MnCo2Ge (Fm-3m), Lu substituting for Mn, 1 in 8
functional: DFT (r2SCAN)
electronic DOS in a window of about ±0.4 eV centered on the Fermi energy: 0.385 states/eV per atom
near-E_F spin polarization: 51.94 %
total spin magnetic moment of the cell: 36.2 μB
largest on-site spin moment: 3.358 μB

GaBPSb (#8), S_Sb (site 3 of 3), site fraction 1/6
functional: WC
electronic DOS in a window of about ±0.4 eV centered on the Fermi energy: 0.154 states/eV per atom

PdPt3Ca2Si4 (#21), neutral V_Pt (5-fold site), 30-site supercell, all Δμ = 0 relative to the elemental phases
functional: r2SCAN+SOC
remark: doubtful: it includes the strain energy of another functional's geometry
defect formation energy: 3.41 eV

Ti3Se4 (#176), W_Ti, site fraction 1/12
functional: DFT (r2SCAN)
remark: doubtful: the average over energy may be far from the value at the Fermi level itself, and can even change the other way
electronic DOS in a window of about ±0.4 eV centered on the Fermi energy: 0.594 states/eV per atom

Pt2Ni (I41/amd), (001) surface, 11.4 Å film
functional: PBEsol+DMFT
long-time d-shell moment in the paramagnet (maximum over sites): 0.612 μB
instantaneous d-shell moment (maximum over sites): 1.078 μB
quasiparticle mass renormalization: 1.597

Co3Ru5 (#156), (11-20) surface plane, film thickness 4.0 Å
functional: hybrid DFT (HSE06)
computed E_g: 0.00 eV

ZnSbN (#8), In_Zn (site 2 of 2), site fraction 1/10
functional: rVV10
remark: doubtful: the average over energy may be far from the value at the Fermi level itself, and can even change the other way
electronic DOS in a window of about ±0.4 eV centered on the Fermi energy: 0.168 states/eV per atom

PtGe2 (#14)
functional: DFT (r2SCAN)
computed E_g: 0.00 eV
expt.: PtGe2 (Pnnm): band gap = 0 eV (metallic, no gap)

Ga5CoRh4 (#123), (110) surface plane, film thickness 6.3 Å
functional: PET-OMat-S (machine-learned potential)
E_surf: 1.19 J/m2

ScAl2P3 (P-6m2)
functional: DFT (LDA)
electronic DOS in a window of about ±0.4 eV centered on the Fermi energy: 0.253 states/eV per atom

Si3C2Ge (#31), neutral Si_Ge, calculated in a cell of 24 atoms
functional: optB86b-vdW
electronic DOS in a window of about ±0.4 eV centered on the Fermi energy: 0.120 states/eV per atom

Ga2Se2Te (#109), As_Se, site fraction 1/12
functional: DFT (PBEsol)
substitution energy E_sub: 1.53 eV